DFT results

Formula, Symmetry, System, Theory, γ_surf [J/m2]
CuAu₂Sc₃, P4/mmm, "(101) facet, slab thickness = 9.4 Å", r2SCAN, 1.6